crystal; space group; system; measured; method; remark; computed E_gap [eV]
Cu₂HgGeSe₂Te₂; No. 38; uniaxial strain ε = +3.6% along [100]; -; DFT-r2SCAN; -; 0.0
BeZn5S5Se; P3m1; -; -; DFT-PBEsol; -; 1.7
DyLuNi₂Ga₄; No. 38; -; -; HSE12; not the ground state; 0.0
AgGaTe₂; No. 156; -; AgGaTe2 (chalcopyrite, I-42d): band gap = 1.32 eV (300 K); DFT-HSE06; -; 0.0
C4H7I2NS2; Cc; +0.8% uniaxial strain along [010]; -; DSH+SOC; -; 4.1
Mn₃Sn; No. 194; at 6 GPa; -; DFT-HSE06; -; 0.0
ScAl₂BN₄; No. 10; -; -; r2SCAN0; -; 3.7
Co₂NiGa; No. 123; two-up, two-down spin sequence; -; TM; -; 0.0